First-principles data

When orthorhombic SnS (100) covered by C49 ZrSi2 (001) is calculated with r2SCAN+rVV10 (remark: this method failed a lab check: work of separation), the W_sep is 0.778 J/m2. When PtSeTe/MoSe2 bilayer is calculated with r2SCAN+rVV10, the adhesion energy is 15.9 meV Å⁻², the interlayer distance is 3.66 angstrom and the interface dipole potential step is -0.0648 eV. When orthorhombic BaZnF4 (010) covered by cubic TiN (100) is calculated with r2SCAN+rVV10 (remark: this method failed a lab check: work of separation), the W_sep is 0.467 J/m2. When the cubic SrSe (100)/cubic BaS (100) interface, fit 2 is calculated with r2SCAN+rVV10 with HSE06 band edges, the hole barrier from SrSe into BaS is 0.255 eV and the electron barrier from BaS into SrSe is 0.130 eV. We ran r2SCAN+rVV10 on orthorhombic KO (110) covered by hexagonal AlN (10-10) and found that its W_sep is 1.68 J/m2, its shortest interfacial contact distance is 1.84 angstrom and its interfacial dipole energy is 2.70 eV. We ran r2SCAN+rVV10 on cubic BaTe (100) covered by cubic CaS (100) and found that its W_sep is 0.383 J/m2, its shortest interfacial contact distance is 3.25 angstrom and its interfacial dipole energy is -0.0643 eV. When cubic ZrOS (100) covered by fcc Cu (100) is calculated with r2SCAN+rVV10 (remark: this method failed a lab check: work of separation), the W_sep is 1.79 J/m2. When the hcp Os (10-11)/6H SiC (10-10) interface is calculated with r2SCAN+rVV10 with HSE06 band edges (remark: this method failed a lab check: a barrier's change between two metals on one substrate), the φ_Bn is 1.56 eV and the φ_Bp is 1.36 eV.